Calculated properties

crystal & symmetry & theory & result & experimental value \\
\hline
rhombohedral Li$_2$TaSbO$_6$ & R-3 & CHGNet 0.3.0 (machine-learned potential) & elastic tensor component C$_{44}$ 90.06 GPa; ν (Hill average) 0.247; polycrystalline longitudinal elastic wave velocity v$_l$ 5.965 km s⁻¹; S-wave velocity of the polycrystalline material 3.456 km s⁻¹; Debye temperature (elastic) 515.3 K & - \\
trigonal TaWCrC & P-3m1 & PET-OMat-S (machine-learned potential) & elastic tensor component C$_{44}$ 41.06 GPa; ν (Hill average) 0.341; polycrystalline longitudinal elastic wave velocity v$_l$ 4.662 km s⁻¹; S-wave velocity of the polycrystalline material 2.291 km s⁻¹; Debye temperature (elastic) 322.1 K & - \\
rhombohedral NiO & R-3m & WC & elastic tensor component C$_{44}$ 99.73 GPa; largest single-site spin moment (m$_{max}$) 1.300 μ_B; ν (Hill average) 0.345; polycrystalline longitudinal elastic wave velocity v$_l$ 6.720 km s⁻¹; S-wave velocity of the polycrystalline material 3.269 km s⁻¹; Debye temperature (elastic) 529.0 K & ordered moment = 2 μB (rhombohedral, for Ni, neutron diffraction), Poisson's ratio = 0.278 (trigonal, single crystal, 296 K, Hill average from single-crystal constants, ultrasonic pulse), longitudinal speed of sound = 6.58 km/s (trigonal, single crystal, 296 K, Hill average from single-crystal constants, ultrasonic pulse), transverse speed of sound = 3.614 km/s (trigonal, single crystal, 300 K, Hill average from single-crystal constants, ultrasonic pulse), Debye temperature = 579.2 K (trigonal, single crystal, 296 K, from elastic constants, ultrasonic pulse) \\
hexagonal TiReGe & P-62m & SevenNet-0 (machine-learned potential) & elastic tensor component C$_{44}$ 41.75 GPa; ν (Hill average) 0.412; polycrystalline longitudinal elastic wave velocity v$_l$ 4.664 km s⁻¹; S-wave velocity of the polycrystalline material 1.806 km s⁻¹; Debye temperature (elastic) 246.9 K & - \\
Cu & Fm-3m & revPBE & elastic tensor component C$_{44}$ 73.42 GPa; ν (Hill average) 0.333; polycrystalline longitudinal elastic wave velocity v$_l$ 4.712 km s⁻¹; S-wave velocity of the polycrystalline material 2.356 km s⁻¹; Debye temperature (elastic) 340.7 K & C44 = 75 GPa (from elastic measurements), Poisson's ratio = 0.343 (annealed), longitudinal speed of sound = 4560 m/s, transverse speed of sound = 2300 m/s (fcc), Debye temperature = 315 K (fcc) \\
rhombohedral FeRuCo$_6$Si$_8$ & R3 & SevenNet-l3i5 (machine-learned potential) & elastic tensor component C$_{44}$ 66.96 GPa; ν (Hill average) 0.339; polycrystalline longitudinal elastic wave velocity v$_l$ 6.610 km s⁻¹; S-wave velocity of the polycrystalline material 3.264 km s⁻¹; Debye temperature (elastic) 487.2 K & - \\
trigonal TaSi$_2$CGe$_2$ & P3m1 & PET-OMat-S (machine-learned potential) & elastic tensor component C$_{44}$ 36.11 GPa & - \\
tetragonal Bi$_2$O$_2$Se & I4/mmm & PET-OMAD-S (machine-learned potential) & elastic tensor component C$_{44}$ 11.16 GPa & - \\
tetragonal Hg$_2$SSe & P-4m2 & PBEsol & elastic tensor component C$_{44}$ 20.91 GPa; ν (Hill average) 0.381; polycrystalline longitudinal elastic wave velocity v$_l$ 3.093 km s⁻¹; S-wave velocity of the polycrystalline material 1.355 km s⁻¹; Debye temperature (elastic) 151.3 K & - \\
trigonal Cd$_3$BeS$_2$Se$_2$ & P3m1 & MACE-MPA-0 (machine-learned potential) & elastic tensor component C$_{44}$ 15.49 GPa & - \\
trigonal CdHgSTe & P3m1 & Stillinger-Weber (force field) & elastic tensor component C$_{44}$ 19.69 GPa; ν (Hill average) 0.322; polycrystalline longitudinal elastic wave velocity v$_l$ 3.415 km s⁻¹; S-wave velocity of the polycrystalline material 1.751 km s⁻¹; Debye temperature (elastic) 189.8 K & - \\
tetragonal Pb$_2$TiSnO$_6$ & P4/mmm & SevenNet-l3i5 (machine-learned potential) & elastic tensor component C$_{44}$ 81.38 GPa & - \\